Computed values

We ran HSE06 hybrid DFT on an N vacancy plus O close to the interface between SiO₂ and the (1-100) face of GaN (0.5 Å into the GaN from interface 1) (remark: one site in one model; the defect moves or rebonds away from this site; includes a wider rearrangement of the stack; not checked against measurements) and found that its passivation reaction energy (negative if exothermic) exchanging atoms with O2 molecules (Fermi level at mid-gap of GaN) is -4.35 eV and its passivation reaction energy (negative if exothermic) from H2O, releasing H2 (Fermi level at mid-gap of GaN) is -1.73 eV. When a nitrogen antisite on the boron site (NB) in cubic BN (net spin 1 μB at charge -1 and 0 μB at charge -2, in a metastable form at charge -1) is calculated with HSE06 hybrid DFT, the mass-weighted displacement ΔQ between the charge states (-1/-2) is 0.96 amu^½ Å and the largest displacement of an atom between the charge states (-1/-2) is 0.16 Å. We ran HSE06 hybrid DFT on Mn on Sn's site in rutile SnO2 [P42/mnm] (charge +1, spin 2, about C2v symmetry, nucleus: Mn with 6 O at 1.85 to 2.05 Å, part of the defect and with the most spin) and found that its net spin on the atom (in its Voronoi cell) is 2.965 electrons, its net s spin on the atom (in its PAW sphere) is 0.015 electrons, its net p spin on the atom (in its PAW sphere) is 0.022 electrons and its net d spin on the atom (in its PAW sphere) is 2.927 electrons. We ran LAK on r2SCAN geometries on a Ga atom (bonded to 4 O; 2.62 Å from the defect) (the higher in coupling of 2 such) at interstitial H (charge -1; as H on metal; nearest metals Zn at 1.7 Å, Ga at 1.7 Å, Ga at 2.6 Å, Ga at 2.6 Å and Ga at 3.3 Å) in amorphous Ga-Zn oxide (Ga:Zn = 5:1) (remark: such values missed their lab check; a learned potential made the glass; usually not the lowest form at this charge; the sign means little, as η is near 1) and found that its quadrupole coupling C_Q of ⁷¹Ga is 12.5 MHz. We ran ωB97M-V//ωB97X-D3(BJ) on the gas-phase dissociation Cr(CO)4(NCMe) → Cr(CO)3(NCMe) + CO (NCMe: acetonitrile) (remark: not checked against measurements) and found that its bond dissociation energy at 0 K is 1.17 eV. When a non-defective Si-O bond near the SiO₂-on-4H-SiC interface (polar faces, model 3) (0.2 Å into the amorphous SiO2 from interface 1, the Si face, (0001), of 4H-SiC against SiO2, total charge 0, reaction: Si-O + H2O → Si-OH + H-O) is calculated with r2SCAN meta-GGA (remark: one path at one site in one model; not checked against measurements), the reaction energy (final less initial state) is -0.20 eV. When a Zn atom (bonded to 4 O; 3.26 Å from the defect) at an O vacancy holding one H (charge -1; as H on metal; the missing O was bonded to 2 Ga and 1 Zn; nearest metals Zn at 1.7 Å, Ga at 1.7 Å, Ga at 2.1 Å, Zn at 3.4 Å and Ga at 3.5 Å) in amorphous Ga-Zn-O with Ga:Zn = 1:1 is calculated with HSE06 on r2SCAN geometries (remark: such values missed their lab check; a learned potential made the glass; metals trap two of the electrons), the quadrupole coupling C_Q of ⁶⁷Zn is 13.6 MHz. When magnesium at the hafnium position next to yttrium at the hafnium position (MgHf–YHf) in o-HfO₂ [Pca2₁] (in its lowest form at each charge) is calculated with DD-r2SCAN (remark: not checked against measurements), the relaxation volume (charge -1, Fermi level at the valence band top) is 7.4 Å³, the relaxation volume (charge -1, Fermi level at the conduction band bottom) is 5.6 Å³, the slope of the formation energy with tensile biaxial strain in the (001) plane (charge -1, Fermi level at the valence band top) is -54 meV/% and the slope of the formation energy with tensile strain under uniaxial stress along [100] (charge -1, Fermi level at the valence band top) is 71 meV/%. We ran RPBE//rev-vdW-DF2 on Si₂H₆* + Cl* → SiH₃SiH₂* + HCl* on Si-terminated tetragonal WSi₂(112) at a precoverage of 8.0 Cl/nm² (1.24 nm² cell) (remark: the surface itself rearranges; the layer rearranges into a lower form than its reference; the layer has a lower arrangement that the search missed; the barrier may be too high, as the path starts above the reactants' lowest state; the layer rearranges into a higher form than its reference, and a lower one may exist; may include a further rebuilding of the surface) and found that its activation barrier from the separately adsorbed reactants is 2.94 eV. When Cd on C's site in C [Fd-3m] (charge -1, spin 1/2, about C3v symmetry) is calculated with r2SCAN on HSE06 geometries, the net spin on all the C atoms is 0.89 electrons and the net spin on all the Cd atoms is 0.12 electrons. We ran RPBE//rev-vdW-DF2 on the reaction Al(C2H5)3* → Al(C2H5)2* + C2H5* on Al-terminated RuAl(100) precovered with 2.5 (EtCp) per nm² (1.61 nm² cell) (remark: the barrier may be far too high, as the path may not begin at the reactant's lowest pose; the layer rearranges into a higher form than its reference, and a lower one may exist; the search may have missed a lower arrangement of the layer; no saddle, and the path may rise further; the reactant is unbound in this method, so this means little) and found that its energy of the proposed path's top above the adsorbed reactant is 1.51 eV. We ran BEEF-vdW on rev-vdW-DF2 geometries on an ordered monolayer of the thiol C11H25NS (R-SH → RS* + ½ H2, R = 11-aminoundecyl) on pristine Al(111) (3.63 molecules per nm², 1 per cell) (remark: not checked against measurements) and found that its work function of the uncoated surface is 4.28 eV. We ran PBEsol ΔSCF on r2SCAN geometries on Ga on Sb's site next to a vacancy of Sb in zinc-blende GaSb [F-43m] (charge -1, atom: Ga with 4 Ga at 2.41 to 2.47 Å, part of the defect) (remark: such values missed their lab check, which had only other elements; one k-point can split like atoms by about 0.3 eV) and found that its core-level Ga 2p binding-energy shift (relative to the perfect crystal) is -1.16 eV. We ran r2SCAN ΔSCF on r2SCAN+rVV10 geometries on an F atom (bonded to Zn of the surface) of intact adsorbed ClF3 on hydroxylated (0001) surface of wurtzite ZnO with 5.6 bridging OH groups per nm² (coverage 0.92 per nm²) (remark: not checked against measurements; the slab has an unscreened polarization field; partly dissociated, with a bond stretched by over 18%; at best metastable, as a reacted form is lower; a bond of the surface opens) and found that its core-level F 1s binding-energy shift (relative to F bonded to Cl in gaseous ClF3, 1.71 Å from its heavy neighbour) is -5.42 eV, its initial-state part of the F 1s shift (relative to F bonded to Cl in gaseous ClF3, 1.71 Å from its heavy neighbour) is -3.40 eV and its final-state (screening) part of the F 1s shift (relative to F bonded to Cl in gaseous ClF3, 1.71 Å from its heavy neighbour) is -2.02 eV. When a Ga atom (bonded to 6 O; 3.44 Å from the defect) at interstitial H (charge -1; as H on metal; nearest metals Ga at 1.6 Å, Zn at 1.8 Å, Ga at 2.8 Å, Ga at 2.9 Å and Ga at 3.0 Å) in a-InGaZnO (In:Ga:Zn = 1:4:1) is calculated with LAK on r2SCAN geometries (remark: such values missed their lab check; a learned potential made the glass; usually not the lowest form at this charge), the quadrupole coupling C_Q of ⁷¹Ga is 19.1 MHz. We ran RPBE//r2SCAN+rVV10 on the reaction CH4(g) + H* → CH3* + H2(g) (exchange with a surface group; the two bonds swap partners) at a surface Si atom on hydrogen-covered (11-20) surface of 4H-SiC (1.07 nm² cell) (remark: not checked against measurements) and found that its activation barrier (from the adsorbed state) is 3.71 eV, its transition-state energy (relative to the separated reactants) is 3.78 eV, its reverse barrier (from the adsorbed products) is 3.12 eV and its overall barrier (largest rise from any state to a later one, desorption included) is 3.78 eV.